Computed values

crystal	symmetry	system	theory	remark	result
orthorhombic Pd3Ti2 (010)	Cmcm	thickness t = 7.0 Å	DFT (PBEsol)	-	γ_surf 1.76 J/m2
trigonal Mo2W3NbC3	P3m1	-	rev-vdW-DF2	-	DOS within ~0.4 eV of EF 0.443 states/eV per atom
tetragonal Sc5GeTe4 (100)	I4/m	thickness t = 4.6 Å	DFT-LDA	-	DOS within ~0.2 eV of EF 0.892 states/eV per atom
Ni5Pt4	-	slab cut parallel to the (100) plane, ~8 Å thick ({110} of the parent cubic lattice)	optPBE-vdW	-	DOS within ~0.2 eV of EF 1.640 states/eV per atom; spin polarization around the Fermi energy -55.61 %; largest on-site spin moment 0.809 μ_B
monoclinic SnGe4Te5 (010)	Cm	thickness t = 4.2 Å	r2SCAN+rVV10	-	ionization energy 4.45 eV
cubic CuAu3	Pm-3m	platinum substitutional on gold, 1 in every 24 substituted	r2SCAN meta-GGA	-	DOS within ~0.4 eV of EF 0.266 states/eV per atom
In2Al2P3As	P3m1	Si substituting for Al (next to 1 As and 3 P), 1 in 8	DFT (PBEsol)	doubtful: the moment doesn't fit the electron count, so bands are partly filled on this k-mesh	net spin magnetisation per cell 0.556 μ_B; largest on-site spin moment 0.095 μ_B
ZrPd3	I4/mmm	(100) surface, 4.0 Å film	r2SCAN meta-GGA	-	DOS within ~0.2 eV of EF 0.726 states/eV per atom
tetragonal InRh2Pu2 (100)	P4/mbm	thickness t = 7.4 Å	PET-OMat-S (machine-learned potential)	-	γ_surf 1.18 J/m2
orthorhombic InHf2B2 (110)	Cmmm	thickness t = 9.1 Å	r2SCAN meta-GGA	-	E_vac − EF 3.66 eV
monoclinic AgMgSe2O6	C2/m	neutral oxygen interstitial, 30-atom supercell, elemental reference states	SevenNet-0 (machine-learned potential)	-	formation energy -0.16 eV
IrN2	P21/c	Sb substituting for Ir, 1 in 16	DD-r2SCANH	-	calculated max. energy gap near EF 0.540 eV; calculated HOMO-LUMO gap 0.540 eV
trigonal MoV2CrN4	P3m1	-	PET-OMat-S (machine-learned potential)	-	frequency of the lowest Γ-point optical mode (negative values denote imaginary frequencies) 137.7 cm^-1
orthorhombic AlZn3Pt4	Fmmm	-	r2SCAN+SOC	-	DOS within ~0.4 eV of EF 0.216 states/eV per atom
tetragonal Pt8Ge	I4/mmm	-	SCAN+rVV10	-	DOS within ~0.2 eV of EF 0.943 states/eV per atom
MgSnIn4Se8	R3m	neutral In vacancy (4-fold site), 28-atom cell	HISS	-	DOS within ~0.4 eV of EF 0.078 states/eV per atom
rhombohedral InRh2Ba	R-3m	-	DFT (PBEsol)	-	Debye temperature derived from elastic moduli 218.0 K
Na2AlBS4	C2	-	HSE06 hybrid DFT	-	lowest photon energy hν with α ≥ 10 μm⁻¹ 5.361 eV; reflectance at 589 nm 14.29 %; refractive index n (λ = 589 nm) 2.215; optical constant k at λ = 589 nm 0.000; refractive index n (λ = 193 nm) 3.439; optical constant k at λ = 193 nm 1.457
HfTa4VC4	P2/m	S substituting for C (next to 2 Hf, 3 Ta and 1 V), 1 in 16	HISS	-	DOS within ~0.4 eV of EF 0.262 states/eV per atom
M-type LuTaO4	C2/c	Ni substituting for Ta, 1 in 4	r2SCAN meta-GGA	-	substitutional energy 10.84 eV
RbK2Nb3O9	P3m1	-	HSE06 hybrid DFT	-	calculated density 4.918 g cm⁻³; mean nearest-neighbour (NN) spacing 2.049 Å; unit-cell parameter a 5.704 Å; c 7.025 Å; average distance from K to its 12 nearest neighbors 2.857 Å; average distance from Rb to its 12 nearest neighbors 2.866 Å
hexagonal C	P6/mmm	neutral vacancy, 72-atom host supercell	r2SCAN+rVV10	doubtful: the moment doesn't fit the electron count, so bands are partly filled on this k-mesh	calculated HOMO-LUMO gap 0.000 eV
rhombohedral Ni3PtCo (11-20)	R3m	thickness t = 5.1 Å	HSEsol	-	DOS within ~0.2 eV of EF 0.248 states/eV per atom; spin polarization around the Fermi energy 9.73 %; largest on-site spin moment 2.274 μ_B
monoclinic PbAgAsS3 (001)	P2_1/c	thickness t = 10.9 Å	SCAN	-	ionization energy 5.64 eV
cubic Ir3V	Pm-3m	-	DFT (PBEsol)	-	DOS within ~0.4 eV of EF 0.656 states/eV per atom
tetragonal RuCaAsF	P4/nmm	-	vdW-DF	-	DOS within ~0.2 eV of EF 0.238 states/eV per atom
tetragonal Zn2Ir2B (100)	P4/mbm	thickness t = 11.3 Å	HSE06 hybrid DFT	doubtful	DOS within ~0.2 eV of EF 0.212 states/eV per atom
rhombohedral Ir3Ca2Si	R-3m	neutral iridium-on-silicon antisite, 24-atom host supercell	TASK	-	DOS within ~0.4 eV of EF 0.536 states/eV per atom
triclinic Al2Ga2Te5Se	P1	-	r2SCAN meta-GGA	-	conduction-band effective mass 0.24 mₑ
tetragonal Pb2AcNaS4	I4/mmm	-	r2SCAN meta-GGA	-	mean atomic volume 26.8 Å^3/atom
orthorhombic Pd2Co (001)	Immm	thickness t = 12.1 Å	BLYP	-	net magnetization 0.89 μ_B/atom
rhombohedral FeLa2LiO6	R-3	-	PBEsol+DMFT	not the ground state	largest long-lived d-shell local moment in the paramagnetic state 2.843 μ_B; maximum instantaneous local moment of a d shell 3.110 μ_B